Calculated properties

According to LDA, the As_{O} defect (4-fold site) in bridgmanite (MgSiO₃) [#62] (on 1 of 24 sublattice sites) has a calculated widest band gap in the vicinity of the Fermi level of 2.051 eV and a calculated HOMO-LUMO gap of 0.288 eV. In the lab, undoped MgSiO3 (enstatite, Pbca) shows a band gap of 8.8 eV (300 K, normal-incidence specular reflectance).
At the r²SCAN level, the neutral V_{K} defect (site 1 of 2) in K₃HfNb₂O₉ [#164] (30-atom simulation cell) shows an electronic DOS in a window of about ±0.4 eV centered on the Fermi energy of 0.462 states/eV per atom.
According to HSE12, the (110) surface of Sc4PdGa3 [P4/mmm] (9.4 Å film) (remark: doubtful: the k-mesh, or the interpolation on it, may be too coarse) has a work function Φ of 3.9 eV.
At the LDA level, Te₂Se [#160] (remark: doubtful: the gap is so narrow that the bands may be inverted) shows a me* of 0.11 m_e.
According to BEEF-vdW, a neutral O vacancy (next to 2 Ga and 1 Sb) in MnGa2SbO8 [Cmmm] (24-atom cell, from the pure elements) (remark: doubtful: it includes the strain energy of another functional's geometry) has an energy of formation of 0.9 eV.
At the TM level, CaCdFe₂Ge₄O₁₂ [#5] shows a total magnetic moment per atom of 0.0 μ_B/atom.
According to r2SCAN+rVV10, an atomically thin sheet of CoTe [#129] (2-layer stack) has an average nearest-neighbour interatomic distance of 2.454 Å, a vertical distance between the top and bottom atoms of 9.271 Å and a mean spacing of neighbouring layers of 6.048 Å.
At the GGA-PBEsol level, the Pb_{Ta} defect (site 2 of 3) in ZrTaC₂ [#156] (on 1 of 9 sublattice sites) shows a ΔE_sub of 7.8 eV.
At the GGA-PBEsol level, a La₂InGa(110) slab [#225] (film 8.1 angstroms in thickness) shows an electronic DOS in a window of about ±0.2 eV centered on the Fermi energy of 1.239 states/eV per atom.
At the r²SCAN level, the In_{Ga} defect in Mg₂Ir₅GaB₂ [#127] (on 1 of 4 sublattice sites) shows a cell parameter a of 9.454 Å, a c of 2.938 Å, a ⟨d⟩ from the doped site to its 8 NNs of 2.666 Å and a relative change in volume per atom of 1.592 %.
At the WC level, a Co₂PtNi(100) slab [#139] (film 7.2 angstroms in thickness) (remark: doubtful: it includes the strain energy of another functional's geometry) shows a surface energy σ of 2.8 J m-2.
According to vdW-DF2, the Si_{P} defect (site 2 of 3) in In₅GaP₆ [#1] (on 1 of 18 sublattice sites) (remark: doubtful: it includes the strain energy of another functional's geometry) has a ΔE_sub of 1.5 eV.
At the HISS level, a Mg₃RhCu₂In₃(101̄0) slab [#189] (film 13.1 angstroms in thickness) (remark: doubtful: it includes the strain energy of another functional's geometry) shows a surface energy σ of 0.9 J m-2.
At the HSE06 level, Co substituting for Ni (15-fold site) in Ni5B3 [Fmmm] (1 in 20) shows an electronic DOS in a window of about ±0.4 eV centered on the Fermi energy of 0.316 states/eV per atom.
At the r2SCAN+rVV10 level, an Y₈FeGa₂(110) slab [#12] (film 4.8 angstroms in thickness) shows an electronic DOS in a window of about ±0.2 eV centered on the Fermi energy of 0.981 states/eV per atom.
According to BEEF-vdW, the Li_{Au} defect in Sr₂Au [#140] (on 1 of 8 sublattice sites) has an electronic DOS in a window of about ±0.4 eV centered on the Fermi energy of 0.816 states/eV per atom.
At the HSE06 level, the (001) surface of V6W5Mo [Immm] (12.9 Å film) shows a work function Φ of 4.9 eV.
At the GGA-PBEsol level, In₃GaAl₂AsP₅ [#8] shows a directionally averaged hole effective mass (harmonic mean) of 0.207 m_e and a ΔE_mix vs. Cm In₃GaAl₂As₆ and Cm In₃GaAl₂P₆ of 7.426 meV per atom.
According to optB86b-vdW, S substituting for P in YCo2SiP [I4mm] (1 in 5) has an electronic DOS in a window of about ±0.4 eV centered on the Fermi energy of 0.649 states/eV per atom, a spin polarization P close to the Fermi level of 12.27 %, a total magnetic moment per cell of 3.619 μ_B and a largest local spin magnetic moment μ_spin of 0.403 μ_B.
According to r²SCAN, Mg2Hf2Pt4Sb3As [C2] has a ΔEf of -0.9 eV/atom.
At the DD-r2SCANH level, the neutral V_{P} defect in Cs₂MgCdP₂ [#115] (24-atom simulation cell) shows a calculated HOMO-LUMO gap of 0.000 eV.
At the HSE06 level, a RhCu₃(100) slab [#139] (film 5.5 angstroms in thickness) shows a calculated band gap of 0.0 eV.
According to HSE06+D3(BJ), Ti₃MoS₄Se₂Te₂ [#8] has a total magnetic moment per atom of 0.2 μ_B/atom.
At the HSE06 level, a (101) film of Nb2Co (about 10 Å thick, with Fe for the outermost Co) shows a calculated band gap of 0.0 eV.
According to r2SCAN+D3(BJ), the neutral Vac_{W} defect (site 1 of 3) in VWN₂ [#156] (48 atoms per supercell, pure elements as reference) has an energy of formation of 1.0 eV.
At the HSE06 level, a SrSnS₂F(100) slab [#129] (film 3.9 angstroms in thickness) shows a work function Φ of 5.1 eV.
According to r²SCAN, the neutral V_{Hf} defect (14-fold site) in Hf₃Mo₂Pd [#65] (24 atoms per supercell, pure elements as reference) has an energy of formation of 4.2 eV.
According to r2SCAN+D4, InGaAlP₃ [#9] has a calculated widest band gap in the vicinity of the Fermi level of 1.915 eV and a calculated HOMO-LUMO gap of 1.915 eV.
At the LDA level, a Ge₃Si₂(001) slab [#141] (20.9 Å layer with hydrogen surface passivation) shows an EA of 4.0 eV.
According to r²SCAN, Sr2Cu3O5 [Immm] has a mean atomic volume of 12 A^3/atom.
At the optB88-vdW level, the (010) surface of LiO3 [Imm2] (9.9 Å film) shows a work function Φ of 6.7 eV.
According to LDA, the In_{Ga} defect in Ga₂SiS [#122] (on 1 of 20 sublattice sites) (remark: doubtful: it includes the strain energy of another functional's geometry) has a ΔE_sub of 0.3 eV.